Simulation summary

## Cs3Rb3Zn2HgTe3 [Imm2]
r2SCAN+D3(BJ)-ATM results
remark: doubtful: it includes the strain energy of another functional's geometry
formation energy referenced to the F-43m phases of CsRbHgTe and CsRbZnTe: 0.101 meV per atom